DFT results

| Compound | Space group | Method | Result |
|---|---|---|---|
| orthorhombic Cu5Ge2 | Cmcm | r²SCAN | stiffness coefficient c44 13.3 GPa; stiffness coefficient c55 51.3 GPa; stiffness coefficient c66 13.3 GPa |
| Ta5AuS | F-43m | r²SCAN | cell volume per atom 17.6 Å^3/atom |
| SrSi | Pnma | r²SCAN | bulk elastic modulus 48 GPa |
| BaCaPt2Zn2 | P-3m1 | r²SCAN | interband ε2 at 3 eV 10; interband ε2 at 5 eV 4.5 |